We ran HSE06 on Pt5Ru (space group #12) and found that its average volume per atom is 15 Å³ per atom.

When Pd3In (space group Pm-3m) (-1.6% uniaxial strain along [110]) is calculated with SevenNet-0 (machine-learned potential), the average volume per atom is 16 Å³ per atom.

When RuLaGeSi2 (space group #42) is calculated with PBEsol, the average volume per atom is 18 Å³ per atom.

We ran r²SCAN on AuPd2Zr (space group #139) (at 5 GPa) and found that its average volume per atom is 16 Å³ per atom.

When Al2CS (space group #115) (at 6 GPa) is calculated with r²SCAN, the average volume per atom is 15 Å³ per atom.

When Ca3SeC3 (space group Cmmm) is calculated with HSE06, the average volume per atom is 21 Å³ per atom.

We ran SOGGA on CuAg2Nb (space group #123) (remark: doubtful) and found that its average volume per atom is 16 Å³ per atom.

We ran rSCAN on Pt3ZrB (space group #221) and found that its average volume per atom is 15 Å³ per atom.

When Sn2AsSe (space group #166) is calculated with r²SCAN, the average volume per atom is 25 Å³ per atom.

When Ga2Fe6C (space group #123) is calculated with MACE-MPA-0 (machine-learned potential), the average volume per atom is 11 Å³ per atom.

We ran r²SCAN on Al3Ru6TaZr2 (space group #65) and found that its average volume per atom is 15 Å³ per atom.

We ran PBEsol on Zn2AuNiSr (space group #63) and found that its average volume per atom is 19 Å³ per atom.